Simulation summary

beta-trisilicon tetranitride, Al_Si–Al_Si pair, charge -1, spin 1/2, about Cs symmetry, nucleus: Al with 4 N at 1.81 to 1.87 Å, part of the defect, 1.87 Å from the atom with the most spin, mean of 2 alike | PBEsol on HSE06 geometries | ²⁷Al quadrupolar coupling constant 3.78 MHz | atomic spin population (Voronoi partitioning) 0.001 electrons
amorphous Ga-Zn-O with Ga:Zn = 1:5, Zn atom (bonded to 4 O at 1.94 to 2.02 Å) (the lower in coupling of 2 such), pristine, quenched model 6 | r²SCAN with semicore states (remark: such values missed their lab check; a learned potential made the glass) | ⁶⁷Zn quadrupole coupling C_Q (eQV_zz/h) 10.4 MHz
hydroxylated m-ZrO2(001) with 7.5 bridging OH per nm², reaction O-H* + WF6 → O-WF5* + HF (first ligand exchange), 1.07 nm² surface cell | r²SCAN+rVV10 | length of the newly formed W–O bond in the product 1.82 Å
hydroxylated wurtzite ZnO(0001), with 5.6 bridging OH per nm², O atom (in C2H7InNO; bonded to H and In) of the adsorbed product of the step O-In(NMe2)2* + H2O → O-In(NMe2)(OH)* + HNMe2 (earlier: In(NMe2)3 monomer binds at O-H and loses NMe2 as HNMe2), coverage 0.92 per nm² | PBEsol ΔSCF on r²SCAN+rVV10 geometries (remark: its lab check passed, but had no case like this; the slab has an unscreened polarization field; the slab's own field lowers the top's lines by roughly 0.2 eV against the substrate's; the product may have lower forms) | O 1s BE (vs. E_vac of the adsorbate-free surface, one-point calibration to experiment) 534.17 eV | O 1s BE shift from the substrate signal 0.64 eV